Computed values

Q: What does r2SCAN on r2SCAN+rVV10 geometries give for a surface O atom (bonded to H and Si, and to Ga of the adsorbate; 3.3 Å below the adsorbate-free surface's top heavy atom) beside intact adsorbed GaCl3 on α-cristobalite SiO₂(101) slab terminated by 2.4 Me3SiO and 2.4 OH groups per nm² of surface (coverage 0.61 per nm²) (remark: one of several forms of this termination)?
A: The ground-state QTAIM charge of O is -1.45 e and the Bader charge of O with the core hole (hole charge included) is -0.90 e.

Q: What does rev-vdW-DF2//r2SCAN+rVV10 give for MoCl₅ adsorption on clean P4_2/mnm SnO₂(110) (coverage 0.78 per nm², reacted: split into MoCl3 (on O and Sn) and 2 × Cl (on Sn), 2 Mo-Cl bonds opened) (remark: not checked against measurements; depends on the slab's thickness; other products may be lower)?
A: The reactive chemisorption energy, gas-phase reference (negative = exothermic) is -2.89 eV.

Q: What does r2SCAN give for cleavage through a sheet of Ga on Mo sites in the (100) plane of Mo in Im-3m (2.52 Ga per nm² or 1 per 4 primitive cells of the plane, neutral cell, cut between atomic planes 1.58 Å apart, with Ga on the relaxed surface after cleaving) (remark: r2SCAN probably overstates the clean faces' magnetism)?
A: The Bader charge on Ga is -0.31 e, the nearest Ga–Mo separation is 2.719 angstrom and the signed perpendicular distance Δz of Ga above the outermost atom of the host is 0.17 angstrom.

Q: What does PBE0-D3(BJ)/SMD//B3LYP-D4 give for the aqueous cleavage of the Si-N bond of Si(NH2)2(OH)-NHSiH3 (a cluster model of silicon nitride) by HF2⁻ (2 further explicit waters, etchant at 1 mol/L, associative path) (remark: this method missed its lab check; the change with temperature is unreliable; probably overstates the barrier, as another protonated group would leave first; ωB97M-V's Si-N barriers are far below those from measured etch rates)?
A: The lg(k/s⁻¹) per bond from Eyring theory at 80 °C and c(etchant) = 1 mol/L is 1.8.

Task: estimate the r2SCAN result for an O atom (bonded to 1 In and 2 Ga; 3.56 Å from the defect) at an O vacancy holding two H (charge 0; as two H on metals; the missing O was bonded to 3 In and 1 Ga; nearest metals In at 1.9 Å, In at 2.1 Å, Ga at 2.4 Å, In at 2.5 Å and In at 3.9 Å) in amorphous In-Ga oxide (In:Ga = 1:1) (remark: not checked against measurements; a learned potential made the glass; with the core hole its sign may differ).
Answer: initial-state oxygen 1s core-electron binding energy minus its mean value in the film without defects -0.15 eV and initial-state O 1s core-level binding energy shift relative to the same atom in the defect-free structure 0.10 eV

Task: estimate the r2SCAN result for N on Si's site near the interface of Si4O5N2 on Si(001) (3.9 Å into the Si from interface 1) (remark: one site in one model; the same calculation in HSE06 missed its lab check).
Answer: energy of the 0/-1 charge transition level above the valence-band maximum of silicon 0.68 eV

Q: What does G0W0@ωB97X-D3(BJ)//ωB97X-D3(BJ) give for gaseous Hf(OH)4 (name: tetrahydroxohafnium) (remark: not checked against measurements)?
A: The ionisation energy of occupied level 1, counted from the highest, degenerate levels grouped is 11.3 eV, the ionisation energy of occupied level 2, counted from the highest, degenerate levels grouped is 11.9 eV, the ionisation energy of occupied level 3, counted from the highest, degenerate levels grouped is 12.5 eV, the ionisation energy of occupied level 4, counted from the highest, degenerate levels grouped is 16.6 eV, the ionisation energy of occupied level 5, counted from the highest, degenerate levels grouped is 17.1 eV and the ionisation energy of occupied level 6, counted from the highest, degenerate levels grouped is 30.0 eV.

Q: What does r2SCAN give for a C_Si-Ti_Si pair in β-N₄Si₃ (net spin 0 μB at charge 0 and 1 μB at charge -1, in a metastable form at charge 0) (remark: such values missed their lab check)?
A: The emission bandwidth at 0 K for electron capture by a center of charge 0 is 0.47 eV and the PL band width W(0 K) for hole capture by the -1 state is 0.54 eV.

Q: What does transition-state theory with Eckart tunneling on ωB97M-V//ωB97X-D3(BJ) give for the gas-phase protolysis HfCl4 + HN(CH3)2 → Hf(N(CH3)2)Cl3 + HCl (remark: this method missed its lab check on rates)?
A: The log10 of the bimolecular rate constant in cm³/(molecule·s) at 100 °C (high-pressure limit) is -21.8, the log10 of the bimolecular rate constant in cm³/(molecule·s) at 200 °C (high-pressure limit) is -20.0, the log10 of the bimolecular rate constant in cm³/(molecule·s) at 300 °C (high-pressure limit) is -18.9 and the log10 of the bimolecular rate constant in cm³/(molecule·s) at 400 °C (high-pressure limit) is -18.1.

Q: What does rev-vdW-DF2 on r2SCAN+rVV10 geometries give for one He atom in a-Y₂Si₂O₇ (remark: not checked against measurements; a learned potential made the glass)?
A: The 5-cell median of the bottleneck energy on the easiest permeation path through the glass, relative to the permeant in vacuum is 1.32 eV and the median migration energy Em of 5 model cells (deepest site to the peak of the lowest-barrier path across the glass) is 1.25 eV.

Q: What does LAK on r2SCAN geometries give for an In atom (neighbours O at 2.03, 2.09, 2.14, 2.24 and 2.46 Å; nearest metal Ga at 3.19 Å; 2.17 Å from the defect) at an O vacancy with one H 2.3 Å away (charge 0; as H on metal; the missing O was bonded to 1 In and 2 Ga; the metals nearest to the vacant site are Ga at 1.7 Å, Ga at 2.0 Å, In at 2.2 Å, Zn at 3.1 Å and Ga at 3.2 Å) in a-InGaZnO (In:Ga:Zn = 1:4:1) (remark: not checked against measurements; a learned potential made the glass; the isotropic part lacks core polarization; this form is never the stable one in HSE06)?
A: The isotropic part of the ¹¹⁵In hyperfine tensor is 152 MHz, the A_min(¹¹⁵In) (hyperfine principal value of smallest magnitude) is 144 MHz, the ¹¹⁵In hyperfine interaction along the principal axis of second-strongest coupling is 145 MHz and the principal ¹¹⁵In hyperfine coupling constant of greatest magnitude is 166 MHz.

Q: What does DD-r2SCAN give for La_Zr in m-O₂Zr (net spin 3 μB at charge +2 and 2 μB at charge +1) (remark: the same atoms are lower as another defect; the host also self-traps holes; from an extrapolated curve; such barriers missed their lab check, and real ones can be far lower)?
A: The classical barrier for hole capture at charge state +1 (configuration-coordinate diagram) is 0.04 eV and the Marcus activation energy for hole capture by the defect in charge state +1 is 0.05 eV.

Task: estimate the one-shot HSE06 on r2SCAN+rVV10 orbitals and geometries result for a free-standing fluorite-type CeO₂ (Fm-3m) nanosheet with (111) faces and 6 cation layers (1×2 cell, bare, doped with 1 Hf for Ce per 102 Å² cell, dopants in the outermost cation layer) (remark: not checked against measurements; one-shot gaps come out too wide in this compound; the k-mesh can miss a band edge).
Answer: EEA at the dopant-side face 2.79 eV, electron affinity χ on the far side of the film 2.76 eV and computed energy band gap (counting any surface states) 4.25 eV

Q: What does HISS give for a near-interface Se vacancy with one extra N atom in the a-Al₂O₃/1L WSe₂ stack (1.6 Å into the monolayer WSe2 from interface 1) (remark: one site in one model; includes a wider rearrangement of the stack; the same calculation in HSE06 missed its lab check)?
A: The trap level Et(0/-1) measured from EV of the WSe₂ monolayer is 0.42 eV.

Q: What does rev-vdW-DF2 give for the reaction OH* → H* + O* on Rh(211) precovered with 7.5 C per nm² (1.07 nm² cell) (remark: not checked against measurements; the surface itself rearranges; the search may have missed a lower arrangement of the layer; may include a further rebuilding of the surface)?
A: The surface reaction energy ΔE, each adsorbate in its own cell is 0.09 eV.

Task: estimate the LAK ΔSCF on r2SCAN geometries result for a hydroxyl's O at an O vacancy holding two H (charge +2) in amorphous In-Zn-O with In:Zn = 1:1 (remark: a learned potential made the glass; some sites aren't minima in HSE06; some sites include a lasting rearrangement of the glass).
Answer: site-to-site variation (1σ) in the O 1s core-level shift across 7 sites 0.20 eV

Q: What does r2SCAN give for an O atom (of a hydroxyl; neighbours Ga at 1.94 Å (which has 5 O), In at 2.26 Å (4 O), In at 2.50 Å (6 O); H at 0.983 Å; 0.98 Å from the defect) at interstitial H (charge -1; as a hydroxyl; nearest metals Ga at 2.5 Å, In at 2.7 Å, In at 2.8 Å, In at 3.0 Å and In at 3.1 Å) in amorphous In-Ga-O with In:Ga = 2:1 (remark: not checked against measurements; a learned potential made the glass; it may ionize in a larger cell; metals trap two of the electrons, and in HSE06 such forms are almost never as stable as charge +1; includes a lasting rearrangement of the glass; without the cell's charged background, about 0.2 eV higher per unit of positive charge; with the core hole its sign may differ)?
A: The initial-state oxygen 1s core-electron binding energy minus its mean value in the film without defects is 0.27 eV and the initial-state O 1s core-level binding energy shift relative to the same atom in the defect-free structure is -0.01 eV.

Q: What does PBEsol give for a 6-atom Zn cluster on Ru(0001), with a quarter layer of O in hcp hollows (2×2) (lowest form found, unreacted with the surface) (remark: the same calculation in r2SCAN+rVV10 missed its lab check; a larger cell may hold a lower, longer shape; rests on an intact structure that is metastable against reacting with the surface)?
A: The Eb = [n E_adatom/slab − E_cluster/slab − (n − 1) E_slab]/n is 0.24 eV, the detachment energy of one atom to an isolated adatom is 0.35 eV, the energy per atom relative to the bulk metal is -0.08 eV, the average binding energy per atom of the supported cluster, free-atom reference (positive = bound) is 1.66 eV, the fragmentation energy into adsorbed clusters of 4 and 2 atoms is 0.40 eV and the fragmentation energy into adsorbed clusters of 3 and 3 atoms is 0.61 eV.

Task: estimate the HSE06 at r2SCAN's lattice result for a Ti_Hf-Hᵢ pair in polar orthorhombic HfO₂ in Pca2₁ (charge -2, C1 symmetry).
Answer: average distance between the defect H atom and 2 neighboring Hf atoms 1.954 angstrom

Q: What does DD-PBE0 on HSE06 geometries give for a Sc_Si-Cᵢ pair in 4H-CSi in P6₃mc (4H polytype, charge 0, spin 1/2, on the quasi-cubic site of Si, about Cs symmetry, nucleus: Si with 4 C at 1.83 to 1.95 Å, 4.6 Å from the atom with the most spin) (remark: the isotropic part lacks core polarization)?
A: The A_iso(²⁹Si) is -15.3 MHz and the anisotropic ²⁹Si hyperfine constant b (A∥ = a + 2b) is -1.84 MHz.

Task: estimate the transition-state theory on PBEsol with r2SCAN+rVV10's prefactor result for an individual Al adatom on Ir(111) at +3% (tensile) in-plane biaxial strain (remark: not checked against measurements).
Answer: surface-diffusion hop rate per path, lowest-barrier direction, 25 °C 1.2e+07 s⁻¹, surface-diffusion hop rate per path, lowest-barrier direction, 100 °C 1.7e+08 s⁻¹, surface-diffusion hop rate per path, lowest-barrier direction, 250 °C 3.2e+09 s⁻¹ and surface-diffusion hop rate per path, lowest-barrier direction, 400 °C 1.7e+10 s⁻¹

Task: estimate the HSE06 result for Ga_Zn in tetragonal magnesium zinc selenide MgZnSe₂ in P4̄m2 (an ordered alloy, with the pure elements as reservoirs) (remark: a lower state may be missing; not checked against measurements).
Answer: ΔHf (EF = E_VBM + Eg/2) 0.32 eV, preferred defect charge q with the electron chemical potential at mid-gap 1 e and formation energy E_f of the defect with charge +1 for a Fermi level at the top of the valence band -1.16 eV

Q: What does r2SCAN with HSE06 band edges give for interstitial Co in ceria (CeO2) in Fm-3m (in the growth that favours it most, with chemical potentials relative to the elements of 0 eV for Co) (remark: a lower state may be missing; not checked against measurements)?
A: The formation energy E_f of the defect with charge +4 for a Fermi level at the top of the valence band is -4.74 eV, the formation energy E_f of the defect with charge +3 for a Fermi level at the top of the valence band is -3.91 eV, the formation energy E_f of the defect with charge +2 for a Fermi level at the top of the valence band is -3.16 eV, the formation energy E_f of the defect with charge +1 for a Fermi level at the top of the valence band is -0.47 eV and the ΔHf (EF = E_VBM + Eg/2) is 0.47 eV.

Q: What does DD-PBE0 on HSE06 geometries give for Zr on La's site next to a vacancy of O in hexagonal La2O3 in P-3m1 (charge 0, spin 1/2, on the O site with 4 La at a mean 2.39 Å, about Cs symmetry, nucleus: La with 6 O at 2.34 to 2.78 Å, 3.76 Å from the atom with the most spin) (remark: hardly checked against measurements for such a metal; this charge is never the stable one; the orbital term is left out, and may be large; the isotropic part lacks core polarization)?
A: The ¹³⁹La isotropic hyperfine coupling constant is 91.0 MHz and the axial component T of the ¹³⁹La A-tensor (A∥ = a_iso + 2T) is 12.3 MHz.